According to HSE03, a sheet of CoCl2 (+1.5% uniaxial strain along a shortest lattice vector) has an E_vac − E_VBM of 7.7 eV. According to PBE, a sheet of VReSe2S2 (+1% uniaxial strain in its plane, at right angles to a shortest lattice vector) (remark: doubtful) has an E_vac − E_VBM of 5.3 eV. At the r²SCAN+rVV10 level, a 2D sheet of SrSnO2 (remark: doubtful) shows an E_vac − E_VBM of 4.7 eV. According to HSE06@PBE, a 2D sheet of Y2Se3 (diyttrium triselenide) (with the lattice vectors of Bi2Se3) has an E_vac − E_VBM of 7.2 eV. According to HSE03, a sheet of Ga2SeS (remark: doubtful) has an E_vac − E_VBM of 6.6 eV. According to HSE06, a sheet of W2S3Se (+0.75% biaxial strain in its plane) (remark: doubtful) has an E_vac − E_VBM of 5.7 eV. According to HSE06@PBE, a 2D sheet of ZrNBr (zirconium nitride bromide) (with the lattice vectors of ZrNCl) has an E_vac − E_VBM of 6.8 eV. At the PBE level, a 2D sheet of ZrSn3S8 (+1.5% in-plane uniaxial strain perpendicular to the shortest lattice vector) shows an E_vac − E_VBM of 6.6 eV. According to MS2, a 2D sheet of PtSe2 (platinum(IV) selenide) has an E_vac − E_VBM of 5.9 eV. According to HSE06, a sheet of HfZrSe4 (+3% uniaxial strain along a shortest lattice vector, other dimensions held) has an E_vac − E_VBM of 6.0 eV. According to revPBE, a 2D sheet of BiSbSTe2 (in-plane εxx = εyy = -1%) has an E_vac − E_VBM of 5.1 eV. According to PBEsol, a 2D sheet of ordered Hf0.5Zr0.5S2 (εxx = +2.4%, other strain components zero, x ∥ shortest lattice vector) has an E_vac − E_VBM of 6.4 eV. At the PBEsol level, a sheet of LuNbN2Br2 (remark: doubtful) shows an E_vac − E_VBM of 6.7 eV. According to revPBE, a 2D sheet of V2O5 (divanadium pentoxide) (in-plane εxx = εyy = +1.5%) has an E_vac − E_VBM of 8.4 eV. According to SCAN, a 2D sheet of ordered W0.5Mo0.5Se2 (in-plane εxx = εyy = +1%) has an E_vac − E_VBM of 5.5 eV. According to PBEsol, a sheet of NbReS3Se (remark: doubtful) has an E_vac − E_VBM of 5.8 eV.